Pt5Zn2Sn in Pbam / r2SCAN / heat of formation: -0.5 eV per atom
LiC12 in P6/mmm / r²SCAN+rVV10 / heat of formation: 0.0 eV per atom
K2LiMgCl5 in Cmc21 / r²SCAN+rVV10 / heat of formation: -2.2 eV per atom
Mn3In2Sb3O14 in C2/m / r²SCAN+U / heat of formation: -1.8 eV per atom
NbNi2TeSe in Pnma / r²SCAN+rVV10 / heat of formation: -0.5 eV per atom
Rb4HgBi2 in R-3m / r²SCAN+rVV10 / heat of formation: -0.5 eV per atom
Sc6Pt5 in Immm / r2SCAN / heat of formation: -1.2 eV per atom
KHgNbBr6 in P-31c / r²SCAN+rVV10 / heat of formation: -1.0 eV per atom
Ca2Rh4GaSn3 in P-4m2 / r2SCAN / heat of formation: -0.7 eV per atom
Mn3PdP2 in Pmc21 / r2SCAN / heat of formation: -0.6 eV per atom
CsSb2O4(PO4) in C2/m / r2SCAN / heat of formation: -1.9 eV per atom
La4AsPS2 in P2/m / r²SCAN+rVV10 / heat of formation: -2.2 eV per atom
Sr2Pd4In5 in Fmmm / r2SCAN / heat of formation: -0.6 eV per atom
Ti8O2N3 in C2/m / r2SCAN / heat of formation: -1.8 eV per atom
Ag4Ga in I4/m / r2SCAN / heat of formation: 0.0 eV per atom
Cu2HfSe3 in C2/m / r2SCAN / heat of formation: -0.9 eV per atom
MnAu2 in I4/mmm / r2SCAN / heat of formation: -0.3 eV per atom
C8H9NOS in P-1 / r²SCAN+rVV10 / heat of formation: -0.1 eV per atom
Ce5PrN6 in C2/m / r2SCAN / heat of formation: -1.7 eV per atom
K3Dy3US8 in R-3m / r²SCAN+rVV10 / heat of formation: -2.1 eV per atom
La3Ni4Zn4 in Immm / r2SCAN / heat of formation: -0.3 eV per atom
C7H6BFO2 in P-1 / r²SCAN+rVV10 / heat of formation: -0.5 eV per atom
Mg2MnAu9 in P4/mmm / r2SCAN / heat of formation: -0.3 eV per atom
Sr3MgSi2O8 (tristrontium magnesium disilicate) in P-3m1 / r2SCAN / heat of formation: -3.3 eV per atom [experiment: Sr3MgSi2O8 (P21/c): formation enthalpy -1058.9 kcal/mol (298 K)]
Ba8AlSn2 in C2/m / r2SCAN / heat of formation: -0.4 eV per atom
C9H12N4O4S in P-1 / r²SCAN+rVV10 / heat of formation: -0.3 eV per atom
Cu2IrO6 in Pnnm / r2SCAN / heat of formation: -0.6 eV per atom
ZnAuO2 in P-1 / r2SCAN / heat of formation: -0.8 eV per atom
BaAgIn2 in R3m / r2SCAN / heat of formation: -0.4 eV per atom
La2Ag2Zn3 in C2/m / r2SCAN / heat of formation: -0.3 eV per atom
ZrPd6Ag in P4/mmm / r2SCAN / heat of formation: -0.5 eV per atom
La6Rh2IrTe3 in C2/m / r²SCAN+rVV10 / heat of formation: -1.3 eV per atom